Computed values

* amorphous Ga-Zn-O with Ga:Zn = 1:1, O atom (neighbours Ga at 1.85 Å (which has 4 O), Zn at 1.95 Å (4 O), Zn at 1.98 Å (4 O)), defect-free, quenched sample 2, rearranged to a lower-energy structure, broadened by 1 eV, energy axis aligned to the experimental ZnO peak: r2SCAN with half a core hole (remark: not checked against measurements; a learned potential made the glass) absolute height of the 1st of 3 peaks in the oxygen K-edge absorption spectrum 1.03 Mb, oxygen K-edge photoabsorption cross section at peak 2 of 3 1.02 Mb, O K-edge absorption cross section at the 3rd of 3 peaks 0.66 Mb
* gaseous SnMe2(vinyl), name: dimethyl(vinyl)tin: binary-encounter-Bethe (BEB) theory on G0W0 levels//ωB97X-D3(BJ) (remark: not checked against measurements) position of the maximum in the electron ionisation cross-section 64 eV
* gaseous Zr(tBu)(OMe)3, name: (tert-butyl)trimethoxozirconium: binary-encounter-Bethe (BEB) theory on Hartree-Fock orbitals with an ωB97M-V threshold (remark: not checked against measurements) total ionisation cross section σ_ion for 8 eV electrons 0.0865 Å², total ionisation cross section σ_ion for 10 eV electrons 0.570 Å², total ionisation cross section σ_ion for 12 eV electrons 1.05 Å², total ionisation cross section σ_ion for 15 eV electrons 3.35 Å², total ionisation cross section σ_ion for 20 eV electrons 8.94 Å², total ionisation cross section σ_ion for 30 eV electrons 17.8 Å²
* amorphous InGaZnO4 generated with a cooling rate of 3 K/ps, O atom (neighbours Ga at 1.92 Å (which has 5 O), Zn at 1.97 Å (3 O), In at 2.30 Å (5 O), In at 2.37 Å (6 O); 3.67 Å from the defect) at an O vacancy (charge +2; the missing O was bonded to 1 In, 1 Ga and 1 Zn; nearest metals Zn at 2.3 Å, Zn at 2.8 Å, Ga at 3.0 Å, Ga at 3.0 Å and In at 3.2 Å), 1 eV smearing, energy calibration from the experimental ZnO peak position: r2SCAN with a full core hole (remark: not checked against measurements; a learned potential made the glass) absolute height of the 1st of 3 peaks in the oxygen K-edge absorption spectrum 1.60 Mb, oxygen K-edge photoabsorption cross section at peak 2 of 3 0.75 Mb, O K-edge absorption cross section at the 3rd of 3 peaks 0.38 Mb